Within ωB97M-V//ωB97X-D3(BJ), gaseous CoCp(PH3) (name: (cyclopentadienyl)(phosphine)cobalt) is found to have a weight of Co-centered 3d orbitals in the vertical-ionization hole orbital of 94 %, a weight of C-centered 2p orbitals in the vertical-ionization hole orbital of 4 % and a hole-orbital RMS radius (vertical ionisation) of 0.9 angstrom.